Computed values

## YB (R-3m)
PBEsol results
average DOS within approximately ±0.2 eV of the Fermi level: 0.767 states/eV per atom
Fermi-surface average of vF: 3.416 10⁵ m/s
Drude ħω_p (rms average over x, y and z): 4.268 eV
intraband plasma energy for polarisation parallel to the basal plane: 4.800 eV
c-axis Drude plasma frequency: 2.927 eV
direction-averaged ρλ: 10.85 10⁻¹⁶ Ω m²

## SnAg2SrGe (Imm2)
HISS results
average DOS within approximately ±0.2 eV of the Fermi level: 0.222 states/eV per atom